Simulation summary

r2SCAN+rVV10 gives the etch step (*O)2SiF2 + H2O(g) → (*O)SiF2(OH) + *OH (H2O breaking the Si-O back bond; once the site has reacted with 1 HF) on amorphous SiO2 with 1.4 free OH per nm² (at the Si that starts bonded to F at 1.58, F at 1.58, O at 1.59 and O at 1.61 Å, whose 1.61 Å bond breaks, 1.45 nm² cell) (remark: one patch of a glass that a learned potential made; one site of one small amorphous model; the surface is metastable, as it has a lower form) a ΔE_ZPE, adsorbed reactant to TS of -0.10 eV, a zero-point vibrational energy (ZPVE) contribution to the transition state energy relative to isolated reactants of 0.00 eV, a zero-point energy term in the adsorption energy of the pre-reaction complex of 0.09 eV and a ZPE correction to ΔE_rxn (product relative to separated reactants) of 0.09 eV.